Crystal	System	Functional	Remark	Bond length C-H [Å]	Height above the adsorbate-free surface's top heavy atom [Å]
amorphous SiO$_2$ bearing 4.1 OH groups per square nanometer	C atom (in C12H33HfN4; bonded to 3 H and C; C-C 1.52 Å) of reacted Hf(NEtMe)4 (turned into C12H33HfN4 (with H from the slab, on O)), coverage = 0.69/nm2	r²SCAN+rVV10	one small patch, and a learned potential made the glass; the surface is metastable, as it has a lower form; other products may be lower	1.09	0.3